Computed values

Formula, Space group, Functional, Direct-transition absorption onset at α = 1 × 10⁴ cm⁻¹ [eV], Theoretical offset of the absorption onset above the band gap [eV], Direct-transition absorption onset at α = 10 × 10⁴ cm⁻¹ [eV], Optical absorption coefficient for vertical transitions at a wavelength of 589 nm [per μm], Photovoltaic efficiency limit of a 0.5 μm film from direct optical transitions [%]
orthorhombic FrOCN, "Ima2, orthorhombic", r2SCAN shifted to the HSE06 gap, 6.14, 0.68, 7.35, 0.00, 0.0
rhombohedral SrPb2NpO6, "R3, rhombohedral", r2SCAN shifted to the HSE06 gap, 3.87, 0.44, 4.05, 0.00, 0.6